Computed values

hybrid DFT (HSE06) gives the (10-1) face of CuMn(PO4)2 (No. 11) (outermost layer 2 O, subsurface O, from the bulk band edges) an ionization potential of 8.87 eV. hybrid DFT (HSE06) predicts that the (001) surface of Cu2ZnSiTe2S2 (C2) (ending in half a plane of Zn over Te, from the bulk band edges) has an ionization potential of 5.52 eV. DFT (r2SCAN) predicts that the (110) surface of HfTeO5 (C2/c) (ending in O over O and 2 Te, from the bulk band edges) has an ionization potential of 8.33 eV. hybrid DFT (HSE06) predicts that the (110) face of BiGaAl2O6 (No. 15) (outermost layer O, subsurface Bi, from the bulk band edges) has an ionization potential of 6.81 eV. hybrid DFT (HSE06) gives the (120) face of Ag2SnGeS4 (No. 31) (outermost layer Sn, subsurface AgS2 and S, from the bulk band edges) an ionization potential of 5.74 eV. r2SCAN+rVV10 predicts that the (11-3) face of ordered MgTe0.5Se0.5 (No. 8) (outermost layer Mg2TeSe, subsurface Mg2TeSe, from the bulk band edges) has an ionization potential of 6.01 eV. hybrid DFT (HSE06) gives the (101) face of lithium cuprate (Li2CuO2) (No. 71) (outermost layer Li, subsurface O, from the bulk band edges) an ionization potential of 5.79 eV. DFT (r2SCAN) predicts that the (102) surface of Gd3BiO7 (P-1) (ending in 3 O over 3 O and O, from the bulk band edges) has an ionization potential of 6.47 eV.